Computed values

beta-Si3N4, phosphorus–vacancy complex (P_Si–V_N), charge -3, spin 1/2, on the N site with 3 Si at a mean 1.74 Å, about Cs symmetry, nucleus: N with 3 Si at 1.72 to 1.77 Å, 3.08 Å from the atom with the most spin, mean of 2 alike / r2SCAN on HSE06 geometries (remark: its atoms moved far from the named sites; in a test radical the isotropic part was over 25% off the all-electron value) / ¹⁴N isotropic hyperfine coupling constant 16.2 MHz / ¹⁴N anisotropic hyperfine constant b (A∥ = a + 2b) 1.79 MHz
w-AlN, interstitial nitrogen, charge 0, spin 1/2, about Cs symmetry, nucleus: N with 4 Al at 1.86 to 1.91 Å, 2.8 Å from the atom with the most spin, mean of 2 alike / PBEsol on HSE06 geometries / ¹⁴N isotropic hyperfine coupling constant 2.84 MHz / ¹⁴N anisotropic hyperfine constant b (A∥ = a + 2b) 1.09 MHz / ¹⁴N nuclear quadrupole coupling constant -0.46 MHz / Voronoi spin population of the atom 0.019 electrons
wurtzite GaN (P63mc), aluminum–vacancy complex (Al_Ga–V_Ga), charge 0, spin 3/2, about Cs symmetry, nucleus: N with 1 Al at 1.87 Å and 2 Ga at 1.92 Å, 3.51 Å from the atom with the most spin / DD-PBE0 on HSE06 geometries / ¹⁴N isotropic hyperfine coupling constant 10.4 MHz / ¹⁴N anisotropic hyperfine constant b (A∥ = a + 2b) 9.30 MHz / ¹⁴N nuclear quadrupole coupling constant 2.79 MHz / Voronoi spin population of the atom 0.598 electrons